[r2SCAN] HfNiP (P-6m2, no. 187): basal-plane ρλ = 12.14 10⁻¹⁶ Ω m², ρ × λ parallel to the c axis = 9.734 10⁻¹⁶ Ω m²
[PBEsol] GaRhZn₂ (P4/mmm, no. 123), lattice parameters set to RhCu₂Ga values: basal-plane ρλ = 7.945 10⁻¹⁶ Ω m², ρ × λ parallel to the c axis = 7.722 10⁻¹⁶ Ω m²